Q: What does r2SCAN give for IrBe5 (space group F-43m)?
A: The formation energy is -0.43 eV/atom.

Task: estimate the r2SCAN result for cubic SrGd<sub>2</sub>Se<sub>4</sub> (space group Fd-3m).
Answer: largest atomic moment 6.99 μB, magnetisation 0.00 T and lead of parallel spins over the best other order -2 meV per magnetic atom